Simulation summary

Task: estimate the DFT-PBEsol result for Ti2RuCu in P4mm.
Answer: C$_{13}$ 134.5 GPa, C$_{33}$ 245.9 GPa, C$_{44}$ 82.63 GPa, direction-averaged Drude plasma frequency 4.060 eV, in-plane Drude plasma frequency 3.892 eV and free-carrier plasma energy in the c direction 4.376 eV

Q: What does PBEsol on HSE06 bands + SOC give for B1 strontium monosulfide (+0.5% uniaxial strain along [001])?
A: The direction-averaged μ$_{e}$ at 300 K is 55.07 cm²/Vs, the electron mobility parallel to the applied stress at 300 K is 55.63 cm²/Vs and the mean transverse electron mobility (⊥ to the loading axis, 300 K) is 54.78 cm²/Vs.

Task: estimate the PET-OMAD-S (machine-learned potential) result for α-trimagnesium dibismuthide in P$\bar{3}$m1.
Answer: cell volume per atom 27.6 Å3/atom

Task: estimate the MACE-MPA-0 (machine-learned potential) result for SrCd$_{4}$ intermetallic in I4/mmm (remark: without LO-TO splitting).
Answer: ω$_{max}$(Γ) 127 cm⁻¹